Computed values

When H2 adsorbed on a full inhibitor layer of hexamethyldisilazane (bound by SiMe3(NHSiMe3) + H* → SiC3H9* + SiC3H11N; 0.7 per nm²) on methylated amorphous SiO2 (a model of SiOCH), with 2.8 Si-CH3 and 1.4 OH per nm² (1.45 nm² cell) is calculated with transition-state theory on HSE06-D3(BJ)//r2SCAN+rVV10 (remark: r2SCAN+rVV10 missed its lab check on layers' densities and losses; one patch of a glass that a learned potential made; the slab may have a lower form), the log10 of the rate coefficient for molecular desorption in s⁻¹ at 150 °C is 12.9, the log10 of the rate coefficient for molecular desorption in s⁻¹ at 250 °C is 12.9, the log10 of the rate coefficient for molecular desorption in s⁻¹ at 350 °C is 12.8 and the log10 of the rate coefficient for molecular desorption in s⁻¹ at 450 °C is 12.8.

When H2 adsorbed on a full inhibitor layer of acetic acid (bound by AcOH → C2H3O2* + ½ H2; 7.4 per nm²) on bare (110) face of tungsten (1.48 nm² supercell) is calculated with transition-state theory on optB88-vdW//r2SCAN+rVV10 (remark: r2SCAN+rVV10 missed its lab check on layers' densities and losses), the log10 of the rate coefficient for molecular desorption in s⁻¹ at 150 °C is 12.5, the log10 of the rate coefficient for molecular desorption in s⁻¹ at 250 °C is 12.4, the log10 of the rate coefficient for molecular desorption in s⁻¹ at 350 °C is 12.3 and the log10 of the rate coefficient for molecular desorption in s⁻¹ at 450 °C is 12.3.